Within r²SCAN+rVV10, antipolar orthorhombic Pbca ZrO<sub>2</sub> with cation fractions of 6.25% yttrium and 6.25% niobium (on a (001) polar-phase template at 0% epitaxial strain, in its own energetically favored orientation, one Zr<sub>28</sub>Y<sub>2</sub>Nb<sub>2</sub>O<sub>64</sub> quasirandom configuration) (remark: not checked against measurements) is found to have a calculated E<sub>gap</sub> (counting any defect levels) of 3.63 eV.